First-principles data

## fourfold Cl beside Ti and Mg in Y2O3 at Δμ(O) = −4 eV
Our DFT code (r2SCAN, Freysoldt) results
vertical trap depth of the first electron: 2.45 eV
binding energy E$_{bind}$: 1.64 eV

## Mg-ZIF (2-Br, 4-N, 5-N)
Our DFT code (rVV10) results
refractive index: 1.287
static permittivity: 3.13
density (calc.): 1.16 g/cm^3

## WSe2, doped with 10^20.55 cm⁻³ Ta, grown at 1100 °C with anion share 0.7
VASP (PBEsol with hybrid band edges) results
log10 of the hole concentration in cm⁻³: 20.55
acceptor level above the valence band maximum: 0.158 eV
thermodynamic supersaturation: -0.164 eV

## BaGa4 in I4/mmm, (100) surface
PBE results
E$_{vac}$ − E$_{F}$: 3.5 eV

## Cs2Pb2O3 in I213
r²SCAN results
ΔE$_{f}$: -1.4 eV per atom

## PbLa$_{4}$ in I4/m, no. 87, (100) facet
r2SCAN+rVV10 results
E$_{vac}$ − E$_{F}$: 2.7 eV

## TbNa$_{3}$Cl$_{6}$ in P-31c, no. 163
r²SCAN results
ΔE$_{f}$: -2.3 eV per atom

## Sn$_{13}$Zr$_{5}$O$_{36}$ in P-1, no. 2
r²SCAN results
hydrogenic donor binding energy: 26.25 meV
hydrogenic donor radius: 18.0 Å

## Bi$_{2}$Mg$_{2}$Ba in P-3m1, no. 164
r2SCAN+rVV10 results
calculated band gap E$_{g}$: 1.1 eV

## AlNiPt$_{2}$ in P4/mmm, no. 123
r²SCAN results
volumetric mass density: 14.59 g/cm^3
energy above the convex hull of competing phases: -31 meV atom⁻¹
cohesive energy E$_{c}$: 5.61 eV per atom
electronic density of states at the Fermi level N(E$_{F}$): 0.42 per eV per atom

## Ruddlesden–Popper TiYNaO$_{4}$ in P-42$_{1}$m, no. 113
r2SCAN+rVV10 results
volume per atom: 12 Å³/atom

## TiC/2.2 nm HfO$_{2}$/0.4 nm SiO$_{2}$ gate stack with 1 La in the cap plane, 3 vacancies in the oxygen plane, 4 vacancies in the contact plane, and 1 N and 2 O in the second plane
PBEsol results
work of separation W$_{sep}$: 8.41 J/m²